DFT results

* monoclinic Ag$_{3}$Cu$_{3}$Sn$_{2}$ (space group Pm), +1% uniaxial deformation along [001]: PBE+D3(BJ) electronic density of states near the Fermi level (within about 0.2 eV) 0.259 states/eV per atom
* D022 NbNi$_{3}$: PBE electronic density of states near the Fermi level (within about 0.2 eV) 0.434 states/eV per atom, average Fermi velocity 3.916 10⁵ m/s, direction-averaged ω$_{p}$ 4.088 eV, ab-plane unscreened plasma frequency 4.446 eV, Drude plasma energy ħω_p along the c axis 3.255 eV, direction-averaged ρλ 13.64 10⁻¹⁶ Ω m²
* tetragonal SrHf$_{3}$O$_{6}$ (space group P4/mmm): r2SCAN electronic density of states near the Fermi level (within about 0.2 eV) 0.498 states/eV per atom
* tetragonal ordered Cd$_{1.5}$Hg$_{1.5}$P$_{2}$ (space group P$\bar{4}$2m): PBEsol electronic density of states near the Fermi level (within about 0.2 eV) 0.289 states/eV per atom
* hexagonal PdCo$_{3}$ (space group P$\bar{6}$m2): PBEsol electronic density of states near the Fermi level (within about 0.2 eV) 1.045 states/eV per atom, average Fermi velocity 2.937 10⁵ m/s, spin polarization near the Fermi level -68.64 %, largest single-site spin moment (m$_{max}$) 1.823 Bohr magnetons
* CoNiSi4 (space group P4/mmm), +1% biaxial strain in the (001) plane: PBE electronic density of states near the Fermi level (within about 0.2 eV) 0.181 states/eV per atom
* B2 MgAu (space group Pm-3m), at 15 GPa: PBEsol electronic density of states near the Fermi level (within about 0.2 eV) 0.259 states/eV per atom, average Fermi velocity 13.70 10⁵ m/s, melting temperature 2234 K [expt.: MgAu (Pm-3m) at ambient pressure: melting point 1160 °C (thermal analysis)]
* monoclinic BaSb$_{2}$ (space group C2/m): SCAN (remark: doubtful) electronic density of states near the Fermi level (within about 0.2 eV) 0.226 states/eV per atom
* Re2 S3 Te1 (space group P3m1): rSCAN electronic density of states near the Fermi level (within about 0.2 eV) 0.573 states/eV per atom, spin polarization near the Fermi level 29.95 %, largest single-site spin moment (m$_{max}$) 0.640 Bohr magnetons
* orthorhombic NiCdGa$_{4}$Bi$_{4}$ (space group C222), pressure: 3 GPa: PBEsol electronic density of states near the Fermi level (within about 0.2 eV) 0.476 states/eV per atom
* trigonal AuAg$_{2}$Sb$_{2}$ (space group P$\bar{3}$m1), pressure: 2 GPa: PBE electronic density of states near the Fermi level (within about 0.2 eV) 0.372 states/eV per atom
* C15 TaV$_{2}$, +2% uniaxial deformation along [001]: r2SCAN+D3(BJ)+SOC electronic density of states near the Fermi level (within about 0.2 eV) 1.276 states/eV per atom, strain energy 2.813 meV per atom, uniaxial stress σ (positive in tension) 3.219 GPa
* D019 Ti$_{3}$Sn: r2SCAN electronic density of states near the Fermi level (within about 0.2 eV) 0.950 states/eV per atom
* hexagonal MnCo (space group P$\bar{6}$m2), +3% uniaxial deformation along [0001]: LDA (VWN) electronic density of states near the Fermi level (within about 0.2 eV) 1.379 states/eV per atom, average Fermi velocity 3.142 10⁵ m/s
* tetragonal Ta$_{3}$W$_{3}$N$_{4}$ (space group P4mm), +2.25% strain along [001], no Poisson relaxation: optB88-vdW electronic density of states near the Fermi level (within about 0.2 eV) 0.284 states/eV per atom, strain energy 8.690 meV per atom, uniaxial stress σ (positive in tension) 10.27 GPa
* cubic NbN (niobium nitride) (space group Fm$\bar{3}$m), pressure: 3 GPa: r2SCAN electronic density of states near the Fermi level (within about 0.2 eV) 0.497 states/eV per atom, average Fermi velocity 8.188 10⁵ m/s